r2SCAN+SOC predicts that a (110)-oriented Hf2NZr surface (Pnna) (t_film = 9.4 Å) has a work function φ of 3.29 eV.
DFT-LDA predicts that V_{Sr}^0 (12-fold site) in OSrY (P-1) (36-atom cell, chemical potentials of the pure elements) (remark: doubtful: it includes the strain energy of another functional's geometry) has a formation enthalpy of 1.68 eV.
DFT (PBEsol) gives As_{i}^0 in Al2As6Ga3In (P1) (calculated in a cell of 24 atoms) (remark: doubtful) a total magnetic moment per cell of 0.105 μ_B and a maximum local spin moment of 0.021 μ_B.
MGGAC gives a nanosheet of At (Cmce) (1 monolayer) an electron affinity χ of 4.64 eV.
vdW-DF2 predicts that the (110) surface of CuBi3O6 (P2/m) (6.3 Å film) (remark: doubtful: it includes the strain energy of another functional's geometry) has a surface energy per unit area of 0.71 J/m².
r2SCAN+rVV10 predicts that the (001) surface of GeO2 (C2/m) (15.1 Å film) has an ionization energy of 8.69 eV.
DD-RSH-CAM gives BaBrH5O3 (P4/nmm) a calculated largest eigenvalue gap in the neighborhood of the Fermi level of 8.071 eV and a calculated highest occupied to lowest unoccupied eigenvalue gap of 8.071 eV.
DFT (PBEsol) predicts that Ni4PdRu (P4/mmm) has a B0 of 239 GPa.